DFT results

PBEsol gives Ga3PAsSb in Cm, No. 8 an electron effective mass of 0.04 m_e. optB88-vdW gives NaLiSrBr4 in Cm, No. 8 an electron effective mass of 0.34 m_e.